Computed values

compound  space group  functional  result
rock salt ErSb  Fm-3m  r2SCAN+rVV10  L* 69; CIELAB a* (+ red, − green) 1; CIELAB b* 1; CIELAB chroma C* 1
Cs2Ag2PuTe4  C2/m  r2SCAN+rVV10  volume per atom 35.0 Å³/atom
NaFe3V3O12  P1  r2SCAN+U  G 37.4 GPa; tensile modulus 98.6 GPa; negative ratio of transverse to axial strain 0.32; volumetric mass density 3.66 g/cm3; modulus of hydrostatic compression 88.6 GPa; universal anisotropy index A^U 0.31
Cs3NaOs2O9  P63/mmc  r²SCAN  electron effective mass along [001] 6.4 m_0
Ca3Sn2  P4/mbm  r²SCAN  number of 5s electrons per tin atom in filled states 1.7; centroid of the occupied Sn 5s PDOS (E_F = 0) -7.06 eV; number of 5p electrons per tin atom in filled states 3.9; centroid of the occupied Sn 5p PDOS (E_F = 0) -1.66 eV
CaPd6Ga12  R-3m  r²SCAN  PDOS(E_F) of calcium 3d orbitals per eV per atom of Ca 0.12; PDOS(E_F) of palladium 4d orbitals per eV per atom of Pd 0.11; PDOS(E_F) of gallium 4s orbitals per eV per atom of Ga 0.059; PDOS(E_F) of gallium 4p orbitals per eV per atom of Ga 0.17
Ca3Mn2N4  C2/m  r²SCAN  bulk/shear modulus ratio 1.63; longitudinal sound velocity 6.82 km s⁻¹; shear-wave speed c_s 3.96 km s⁻¹; Debye-averaged speed of sound 4.40 km s⁻¹; Debye temp. 541 K; minimum phonon thermal conductivity 1.4 W m⁻¹ K⁻¹
ZnInF5  C2/c  r²SCAN  bulk modulus 100 GPa
B19 AuCd  Pmma  r²SCAN  intensity reflection coefficient at 450 nm 82 %; intensity reflection coefficient at 550 nm 82 %; intensity reflection coefficient at 633 nm 79 %; intensity reflection coefficient at 650 nm 78 %
Mg4CuAu3  R-3m  r²SCAN  DOS(E_F) 0.28 per eV per atom
Ti8Ga2C3N3  P-3m1  r²SCAN  G 149 GPa; tensile modulus 357 GPa; negative ratio of transverse to axial strain 0.20; volumetric mass density 5.40 g/cm3; modulus of hydrostatic compression 199 GPa; universal anisotropy index A^U 0.03
Mg3Cu8Sn  R3m  r²SCAN  number of 3d electrons per copper atom in filled states 9.8; centroid of the occupied Cu 3d PDOS (E_F = 0) -3.10 eV; number of 5s electrons per tin atom in filled states 1.7; centroid of the occupied Sn 5s PDOS (E_F = 0) -7.54 eV; number of 5p electrons per tin atom in filled states 3.6; centroid of the occupied Sn 5p PDOS (E_F = 0) -3.54 eV
MgSnGeO5  C2/c  r²SCAN  electric field gradient V_zz at Ge -3.87 ×10²¹ V/m²; (V_xx − V_yy)/V_zz at the Ge site 0.40; magnitude of the Ge quadrupole coupling constant 18.3 MHz; highest-frequency Ge NQR line 3.02 MHz
Y6Zn23C  Fm-3m  r²SCAN  unscreened Drude plasma energy 3.65 eV; ħω of the lowest plasmon 12.97 eV; LSPR quality factor −ε′/ε″ (λ = 633 nm) 0.04; fraction of incident sunlight absorbed by an opaque specimen 39 %; visible light transmittance of a 10 nm film 19 %; average interband ε₂ between 800 and 2500 nm 39
LiICl6  C2/m  r2SCAN+rVV10  number of 5p electrons per iodine atom in filled states 3.3; number of 3p electrons per chlorine atom in filled states 5.4; occupied Cl 3p band center relative to the valence band maximum -1.50 eV
C32H16CuF12N8Sb2  P-1  r2SCAN+rVV10  volume per atom 10.9 Å³/atom
Na2CeAcS4  P2/m  r2SCAN+rVV10  electron effective mass 9.90 m_0
Ni3OF5  P1  r2SCAN+U  m_e* at 20° from [110] 49 m_0
Ti2Co2Pt2ZnAl  P-4m2  r²SCAN  mean Bader charge on titanium atoms 1.51 e; mean Bader charge on cobalt atoms -0.38 e; mean Bader charge on platinum atoms -2.22 e; mean Bader charge on zinc atoms 0.26 e; mean Bader charge on aluminum atoms 1.90 e
SrAg2ZnAl  Imm2  r²SCAN  mean Bader atomic volume of strontium 19.8 Å3; mean Bader atomic volume of silver 25.4 Å3; mean Bader atomic volume of zinc 21.4 Å3; mean Bader atomic volume of aluminum 17.7 Å3
CaMg2AgAu4  R-3m  r²SCAN  real permittivity ε′ at 633 nm -18; optical dielectric constant (imaginary part, 633 nm) 15
BaWN3  C2  r²SCAN  mean Bader charge on barium atoms 1.53 e; mean Bader charge on tungsten atoms 2.35 e; mean Bader charge on nitrogen atoms -1.29 e
Cs3BaGe2Br9  P-3m1  r2SCAN+rVV10  valence-band hole effective mass within the ab plane 0.41 m_0; c-axis hole mass m_h,c 0.50 m_0
skutterudite CeRu4As12  -  r²SCAN  DOS(E_F) 0.049 per eV per atom